Simulation summary

Formula; Space group; System; Theory; Calculated absorption onset relative to the band gap with spin–orbit coupling [eV]; Real part of the complex refractive index at 589 nm including spin-orbit effects; Δn (589 nm, with SOC)
Mg2HgCdSe4; No. 121; gap: HSE06, wavelength: 589, thickness: 500; an independent-particle absorption spectrum with spin-orbit coupling (r2SCAN, with HSE06's shift); 0.07; 2.67; 0.025